According to DFT-HSE06, BaIr₂P₂ (space group I4/mmm, #139) (r2SCAN lattice parameters and atomic positions) has a Fermi velocity averaged over the Fermi surface of 6.54 ×10⁵ m/s. At the r2SCAN+rVV10 level, hydroxylated β-Ga2O3(010), with 5.8 terminal OH and 5.8 bridging OH per nm², after replacing 0.7 OH per nm² by F (1.37 nm² cell) shows a shift of the vacuum level from the unmodified surface, relative to the potential deep in the slab of 0.26 eV. According to ωB97M-V/SMD//B3LYP-D4, the second intermediate in the aqueous cleavage of the Ti-O bond of Ti(OH)3-OTi(OH)3 (a cluster model of TiO2) by two HF (3 further explicit waters, etchant at 1 mol/L, its parts already together, a path on which the metal first binds the new group; at this point: with the bond whole and a new group other than water on the metal) has a Wiberg bond index of the Ti–O bond to the leaving group of 1.04, a q_IAO(central Ti) of 1.56 e, an IAO charge on the leaving O of -0.75 e and a bond order (Wiberg) of the new Ti–F linkage of 0.74. According to RPBE ΔSCF on r2SCAN+rVV10 geometries, a C atom (bonded to O and W; one of 3 alike) of intact adsorbed W(CO)6 on bare RuAl(110) (coverage 1.00 per nm²) (remark: its lab check passed, but had no case like this; at best metastable, as a reacted form is lower) has a BE(C 1s) relative to the Fermi edge with single-line experimental calibration of 285.72 eV. According to r2SCAN + Landauer transport, a symmetric Σ13(510) grain boundary in FCC Al with tilt axis [001] (remark: this method missed its lab check) has a resistance–area product (RA) of 0.302 fΩ m², a mean electron reflectivity of 30.6 % and a Landauer conductance divided by cross-sectional area of 1.013 ×10¹⁵ S/m². According to DFT-HSE06, N occupying the oxygen site in amorphous 1:4:1 In-Ga-Zn oxide (½N₂ and ½O₂ reservoirs, electron chemical potential at the CBM, O site with Ga/Zn/In bonds of 1.82/1.96/2.08 Å in the defect-free cell) (remark: a learned potential made the glass; not checked against measurements, and a related check on crystals missed; a single hole may be bound too weakly; one site in one model) has a formation energy at charge 0 of 4.54 eV. At the DFT-r2SCAN level, an In atom (bonded to 6 O; 3.40 Å from the defect) at an O vacancy holding one H (charge -1; as H on metal; the missing O was bonded to 1 In and 2 Ga; nearest metals Zn at 1.7 Å, In at 1.8 Å, In at 2.3 Å, In at 2.4 Å and Ga at 3.5 Å) in amorphous mixed oxide of indium, gallium and zinc in the atomic proportions 4:1:1 (remark: not checked against measurements; a learned potential made the glass; metals trap two of the electrons, and in HSE06 such forms are almost never as stable as charge +1; without the cell's charged background, about 0.2 eV higher per unit of positive charge; with the core hole its sign may differ) shows an In 1s XPS binding energy shift (initial-state approximation) referenced to the mean of all In sites in the defect-free film of -0.12 eV and an initial-state ΔBE(In 1s) vs. the same atom without the defect of -0.05 eV. According to r2SCAN+rVV10//PBE0-D3(BJ), the gas-phase reaction Al(C2H5)Br2 → Al(CH2)Br2 + CH3 (remark: not checked against measurements) has a molar reaction enthalpy at 298 K of 318.0 kJ mol⁻¹. According to ωB97X-D3(BJ), gaseous Sb(iPr)Cl2 (name: dichloro(isopropyl)antimony) has a net atomic charge of antimony in the Hirshfeld scheme of 0.41 e, a total Hirshfeld charge of the CH(CH₃)₂ moiety of -0.04 e and a net charge on each Cl atom from Hirshfeld population analysis of -0.19 e. According to a collision-limit estimate on PBE0-D3(BJ), the gas-phase reaction GeCl(NMe2)3 → GeCl(NMe2)2 + NMe2 (remark: not checked against measurements) has a log₁₀ of the upper-bound high-pressure-limit rate coefficient in s⁻¹ at 200 °C of -10.6, a log₁₀ of the upper-bound high-pressure-limit rate coefficient in s⁻¹ at 300 °C of -5.2 and a log₁₀ of the upper-bound high-pressure-limit rate coefficient in s⁻¹ at 400 °C of -1.4. According to RPBE//r2SCAN+rVV10, the etch step *RuO2Cl + *Cl → RuO2Cl2(g) (the Ru is an adatom, and takes Cl from the terrace) on Ru(0001) with 4.0×10¹⁴ Cl/cm² on its terrace (1.01 nm² slab cell) (remark: not checked against measurements; a structure isn't fully relaxed) has an energy change to the adsorbed product in its lowest-energy binding mode found of 0.29 eV and an E_des of the product from its lowest-energy adsorbed state found of 3.15 eV. According to LAK on r2SCAN geometries, an In atom (neighbours O at 2.13, 2.16, 2.17, 2.17, 2.18 and 2.20 Å; nearest metal In at 3.09 Å; 4.69 Å from the defect) at an O vacancy (charge +1; the missing O was bonded to 3 In and 1 Ga; nearest metals In at 2.0 Å, In at 2.1 Å, In at 2.4 Å, Ga at 2.4 Å and Ga at 2.9 Å) in InGaZnO₄ (amorphous) (remark: not checked against measurements; a learned potential made the glass; the isotropic part lacks core polarization; this form is never the stable one in HSE06) has a Fermi contact term for ¹¹⁵In of 84.0 MHz, a ¹¹⁵In A-tensor principal value (smallest by absolute value) of 80.0 MHz, a ¹¹⁵In hyperfine coupling tensor principal component (intermediate in magnitude) of 81.0 MHz and a principal hyperfine parameter Aii of ¹¹⁵In (largest in magnitude) of 90.0 MHz. At the r2SCAN-D4//ωB97X-D3(BJ) level, the gas-phase dissociation Fe(CO)4(SMe2) → Fe(CO)4 + Me2S (remark: not checked against measurements; the double hybrid and the other functionals disagree; a ground state's spin is unsure) shows a BDE(0 K) of 1.43 eV. At the DFT-r2SCAN level, molybdenum (space group Im3̄m, #229) (strained along the (110) plane normal, no lateral cell relaxation) (remark: past the first instability in r2SCAN) shows an interatomic distance for the most elongated Mo–Mo neighbor pair under 21% tensile strain of 3.123 Å, an interatomic distance for the most elongated Mo–Mo neighbor pair under 24% tensile strain of 3.181 Å, an interatomic distance for the most elongated Mo–Mo neighbor pair under 27% tensile strain of 3.239 Å, an interatomic distance for the most elongated Mo–Mo neighbor pair under 30% tensile strain of 3.298 Å, an interatomic distance for the most elongated Mo–Mo neighbor pair under 33% tensile strain of 3.357 Å and an interatomic distance for the most elongated Mo–Mo neighbor pair under 36% tensile strain of 3.416 Å. At the LC-ωPBE-D3(BJ)/SMD//B3LYP-D4 with no outer waters and a literature proton hydration energy level, the acid dissociation equilibrium C₂H₅NO₂ ⇌ H⁺ + C₂H₄NO₂⁻ in aqueous solution (ligand, in any protonation state: glycinate) (remark: the same calculation in ωB97M-V/SMD missed its lab check; the method's mean absolute error on like measurements is 3.8 log units) shows an ionisation constant pKa at 25 °C of 12.3. At the r2SCAN+rVV10 level, the reaction BuNH2 → C4H10N* + H* (by N-H scission, opening one of the surface's Si-O bonds; BuNH2 = butylamine) on methylated amorphous SiO₂ as a model for SiOCH, with 2.8 Si–CH₃ nm⁻² and 1.4 OH nm⁻² (in-plane cell area 1.45 nm²) (remark: one patch of a glass that a learned potential made; the slab may have a lower form) shows a Bader partial charge on the reacting O atom in the transition-state structure of -1.57 e, a Bader partial charge on the reacting Si atom in the transition-state structure of 3.19 e, a Bader partial charge on the reacting N atom in the transition-state structure of -1.34 e and a Bader partial charge on the reacting H atom in the transition-state structure of 0.50 e.